Computed values

At the LAK + Landauer transport level, the Σ9 (110) twist grain boundary in fcc Al (remark: the same calculation in r2SCAN missed its lab check) shows a specific resistance of 0.492 fΩ m², a mean electron reflection probability of 39.7 % and a Landauer conductance per area of 0.8064 ×10¹⁵ S/m².

According to PBEsol + Landauer transport, the (101̄6)[12̄10] symmetrical tilt boundary in hexagonal close-packed osmium (remark: the same calculation in r2SCAN missed its lab check) has a specific resistance of 0.963 fΩ m², a mean electron reflection probability of 58.8 % and a Landauer conductance per area of 0.6105 ×10¹⁵ S/m².

According to r2SCAN + Landauer transport, the Σ21 (541)[-111] symmetric tilt grain boundary in fcc Ir (remark: this method missed its lab check; may not be converged) has a specific resistance of 0.442 fΩ m², a mean electron reflection probability of 47.1 % and a Landauer conductance per area of 1.066 ×10¹⁵ S/m².

At the LAK + Landauer transport level, the asymmetric 54.0° grain boundary (-2 -11 8)/(-4 -1 2) (Σ63) in CsCl-type NiAl (remark: the same calculation in r2SCAN missed its lab check on pure metals' clean boundaries; may depend on the cell's size; may not be converged) shows a specific resistance of 0.703 fΩ m², a mean electron reflection probability (incident from the (-2 -11 8) grain) of 42.2 %, a mean electron reflection probability (incident from the (-4 -1 2) grain) of 41.6 % and a Landauer conductance per area of 0.5961 ×10¹⁵ S/m².